Computed values

PBEsol run on BaSr4 (space group R-3m) (remark: doubtful) finished: ρ_ab (phonon-limited, 300 K) = 45.61 μΩ cm, e-ph resistivity at 300 K (I ∥ c) = 51.90 μΩ cm, electron-phonon coupling strength λ = 0.198, electron mean free path at 300 K = 9.549 nm
r²SCAN run on Hf2PdAl3 (space group R-3m), fixed Hf2NiAl3 cell finished: ρ_ab (phonon-limited, 300 K) = 31.22 μΩ cm, e-ph resistivity at 300 K (I ∥ c) = 19.24 μΩ cm, electron-phonon coupling strength λ = 0.310, electron mean free path at 300 K = 6.394 nm
PBEsol run on BaSr3Pd (space group I4mm) (remark: doubtful) finished: ρ_ab (phonon-limited, 300 K) = 51.40 μΩ cm, e-ph resistivity at 300 K (I ∥ c) = 34.27 μΩ cm, electron-phonon coupling strength λ = 0.116, electron mean free path at 300 K = 11.99 nm
PBEsol run on Zr5VC6 (space group P-3m1), fixed Ta5VC6 cell finished: ρ_ab (phonon-limited, 300 K) = 39.47 μΩ cm, e-ph resistivity at 300 K (I ∥ c) = 31.30 μΩ cm, electron-phonon coupling strength λ = 0.360, electron mean free path at 300 K = 8.407 nm
r²SCAN run on InGaTe2 (space group P4/mmm) finished: ρ_ab (phonon-limited, 300 K) = 27.95 μΩ cm, e-ph resistivity at 300 K (I ∥ c) = 35.18 μΩ cm, electron-phonon coupling strength λ = 0.933, electron mean free path at 300 K = 5.600 nm
r²SCAN run on Ca2La2Rh (space group P4/mmm) finished: ρ_ab (phonon-limited, 300 K) = 70.11 μΩ cm, e-ph resistivity at 300 K (I ∥ c) = 67.89 μΩ cm, electron-phonon coupling strength λ = 0.494, electron mean free path at 300 K = 3.978 nm
PBEsol run on dizirconium carbide (Zr2C) (space group P-31m) (remark: doubtful) finished: ρ_ab (phonon-limited, 300 K) = 173.4 μΩ cm, e-ph resistivity at 300 K (I ∥ c) = 197.2 μΩ cm, electron-phonon coupling strength λ = 1.394, electron mean free path at 300 K = 1.340 nm
r²SCAN run on Zr2InN (space group P63/mmc) finished: ρ_ab (phonon-limited, 300 K) = 29.36 μΩ cm, e-ph resistivity at 300 K (I ∥ c) = 34.55 μΩ cm, electron-phonon coupling strength λ = 0.411, electron mean free path at 300 K = 6.454 nm
PBEsol run on TiNbMoSi (space group P4mm), fixed TiNbMoGa cell finished: ρ_ab (phonon-limited, 300 K) = 34.17 μΩ cm, e-ph resistivity at 300 K (I ∥ c) = 49.33 μΩ cm, electron-phonon coupling strength λ = 0.593, electron mean free path at 300 K = 3.180 nm
r²SCAN run on ZrInSe (space group P4/nmm) finished: ρ_ab (phonon-limited, 300 K) = 18.09 μΩ cm, e-ph resistivity at 300 K (I ∥ c) = 262.9 μΩ cm, electron-phonon coupling strength λ = 0.453, electron mean free path at 300 K = 8.135 nm
r²SCAN run on Ru2Ni (space group P-3m1) finished: ρ_ab (phonon-limited, 300 K) = 14.17 μΩ cm, e-ph resistivity at 300 K (I ∥ c) = 20.96 μΩ cm, electron-phonon coupling strength λ = 0.754, electron mean free path at 300 K = 3.277 nm
r²SCAN run on W4VC5 (space group P-6m2) finished: ρ_ab (phonon-limited, 300 K) = 27.23 μΩ cm, e-ph resistivity at 300 K (I ∥ c) = 128.0 μΩ cm, electron-phonon coupling strength λ = 0.430, electron mean free path at 300 K = 8.105 nm
r²SCAN run on Zr4AlGa (space group I422) finished: ρ_ab (phonon-limited, 300 K) = 54.85 μΩ cm, e-ph resistivity at 300 K (I ∥ c) = 31.39 μΩ cm, electron-phonon coupling strength λ = 0.470, electron mean free path at 300 K = 3.597 nm
PBEsol run on HfSe (space group P63/mmc) finished: ρ_ab (phonon-limited, 300 K) = 24.77 μΩ cm, e-ph resistivity at 300 K (I ∥ c) = 23.82 μΩ cm, electron-phonon coupling strength λ = 0.255, electron mean free path at 300 K = 11.41 nm
PBEsol run on HfNi2Si2 (space group I4/mmm) finished: ρ_ab (phonon-limited, 300 K) = 15.23 μΩ cm, e-ph resistivity at 300 K (I ∥ c) = 8.447 μΩ cm, electron-phonon coupling strength λ = 0.290, electron mean free path at 300 K = 8.778 nm
PBEsol run on Cd2ScGe (space group P4/mmm), fixed Mg2ScGe cell finished: ρ_ab (phonon-limited, 300 K) = 9.575 μΩ cm, e-ph resistivity at 300 K (I ∥ c) = 12.89 μΩ cm, electron-phonon coupling strength λ = 0.253, electron mean free path at 300 K = 13.89 nm
PBEsol run on hcp elemental rhodium (space group P63/mmc), external pressure of 12 GPa finished: ρ_ab (phonon-limited, 300 K) = 7.834 μΩ cm, e-ph resistivity at 300 K (I ∥ c) = 5.117 μΩ cm, electron-phonon coupling strength λ = 0.431, electron mean free path at 300 K = 6.281 nm [experimental value: Rh (Fm-3m) at ambient pressure: resistivity 4.5 μΩ cm (293 K, wrought metal), electron–phonon coupling constant 0.27 (empirical, from tunnelling, Tc and specific heat); Rh (phase not stated) at ambient pressure: resistivity 4.3 μΩ cm (293 K, soft)]
PBEsol run on BaPd2Si (space group R-3m), fixed BaPd2Ga cell finished: ρ_ab (phonon-limited, 300 K) = 13.10 μΩ cm, e-ph resistivity at 300 K (I ∥ c) = 174.2 μΩ cm, electron-phonon coupling strength λ = 0.493, electron mean free path at 300 K = 6.241 nm
r²SCAN run on Zr4InC2Se (space group P-6m2) finished: ρ_ab (phonon-limited, 300 K) = 14.77 μΩ cm, e-ph resistivity at 300 K (I ∥ c) = 40.06 μΩ cm, electron-phonon coupling strength λ = 0.151, electron mean free path at 300 K = 17.20 nm
PBEsol run on PdB (space group P4/nmm) finished: ρ_ab (phonon-limited, 300 K) = 9.983 μΩ cm, e-ph resistivity at 300 K (I ∥ c) = 16.35 μΩ cm, electron-phonon coupling strength λ = 0.460, electron mean free path at 300 K = 11.00 nm
r²SCAN run on LaIn2Ge2 (space group P-3m1) finished: ρ_ab (phonon-limited, 300 K) = 46.75 μΩ cm, e-ph resistivity at 300 K (I ∥ c) = 308.3 μΩ cm, electron-phonon coupling strength λ = 0.646, electron mean free path at 300 K = 3.888 nm
r²SCAN run on Co2SnGe2 (space group P-3m1), fixed Co2GaGe2 cell finished: ρ_ab (phonon-limited, 300 K) = 29.09 μΩ cm, e-ph resistivity at 300 K (I ∥ c) = 36.99 μΩ cm, electron-phonon coupling strength λ = 0.281, electron mean free path at 300 K = 8.395 nm
r²SCAN run on AgCu6Ge (space group P-6m2) finished: ρ_ab (phonon-limited, 300 K) = 11.44 μΩ cm, e-ph resistivity at 300 K (I ∥ c) = 6.306 μΩ cm, electron-phonon coupling strength λ = 0.323, electron mean free path at 300 K = 14.14 nm
PBEsol run on LaPd2Ga3 (space group P6/mmm), fixed LaCu2Ga3 cell finished: ρ_ab (phonon-limited, 300 K) = 18.88 μΩ cm, e-ph resistivity at 300 K (I ∥ c) = 18.05 μΩ cm, electron-phonon coupling strength λ = 0.588, electron mean free path at 300 K = 6.482 nm
r²SCAN run on ZrTiPd2Cu2Al2 (space group P-4m2) finished: ρ_ab (phonon-limited, 300 K) = 44.23 μΩ cm, e-ph resistivity at 300 K (I ∥ c) = 49.03 μΩ cm, electron-phonon coupling strength λ = 0.431, electron mean free path at 300 K = 4.316 nm
r²SCAN run on Y2SiSe (space group R-3m), fixed Sc2SiSe cell finished: ρ_ab (phonon-limited, 300 K) = 20.11 μΩ cm, e-ph resistivity at 300 K (I ∥ c) = 32.41 μΩ cm, electron-phonon coupling strength λ = 0.158, electron mean free path at 300 K = 16.59 nm
r²SCAN run on CaHf2Ir2 (space group I4/mmm), on the lattice of CaNb2Ir2 finished: ρ_ab (phonon-limited, 300 K) = 40.15 μΩ cm, e-ph resistivity at 300 K (I ∥ c) = 24.14 μΩ cm, electron-phonon coupling strength λ = 0.440, electron mean free path at 300 K = 5.148 nm
r²SCAN run on LaGa3Al (space group I4mm) finished: ρ_ab (phonon-limited, 300 K) = 20.43 μΩ cm, e-ph resistivity at 300 K (I ∥ c) = 77.23 μΩ cm, electron-phonon coupling strength λ = 0.557, electron mean free path at 300 K = 6.670 nm
r²SCAN run on BaAu2Cu3 (space group P6/mmm) finished: ρ_ab (phonon-limited, 300 K) = 27.93 μΩ cm, e-ph resistivity at 300 K (I ∥ c) = 9.600 μΩ cm, electron-phonon coupling strength λ = 0.414, electron mean free path at 300 K = 8.487 nm
r²SCAN run on BaSrPtSi (space group R3m), fixed BaSrPtGe cell finished: ρ_ab (phonon-limited, 300 K) = 45.62 μΩ cm, e-ph resistivity at 300 K (I ∥ c) = 1258 μΩ cm, electron-phonon coupling strength λ = 0.301, electron mean free path at 300 K = 7.244 nm
r²SCAN run on BaRh2Ga (space group R-3m) finished: ρ_ab (phonon-limited, 300 K) = 35.16 μΩ cm, e-ph resistivity at 300 K (I ∥ c) = 187.9 μΩ cm, electron-phonon coupling strength λ = 0.867, electron mean free path at 300 K = 5.633 nm
PBEsol run on NiCu2 (space group I4/mmm) finished: ρ_ab (phonon-limited, 300 K) = 2.859 μΩ cm, e-ph resistivity at 300 K (I ∥ c) = 3.000 μΩ cm, electron-phonon coupling strength λ = 0.132, electron mean free path at 300 K = 25.86 nm